With r²SCAN+rVV10, we obtain for the reaction Al(CH3)3(g) → Al(CH3)2* + CH3* (dissociative adsorption) at neighbouring atoms of two dimers in one row (bare Si and bare Si) on otherwise H-terminated Si(001)-(2×1) (lateral cell area of 2.36 nm²) an Al–Si distance for the bond formed in the reaction, in the product of 2.46 Å and a C–Si distance for the bond formed in the reaction, in the product of 1.89 Å.